DFT results

- CaYCuSe3 (calcium yttrium copper selenide) [Cmcm]: optPBE-vdW hole effective mass (harmonic mean over directions) 0.580 mₑ
- GaB4As5 [Cm]: DFT (PBEsol) hole effective mass (harmonic mean over directions) 0.240 mₑ